| Formula | Symmetry | Method | Remark | Result |
|---|---|---|---|---|
| orthorhombic NaPtUS$_3$ | Cmcm | r2SCAN | - | sizes of spin moments (with spin-orbit coupling, U) 1.30 μB |
| Sm3WO6(BO3) | P63 | HSE06 | 4f levels left out | computed band gap 4.89 eV |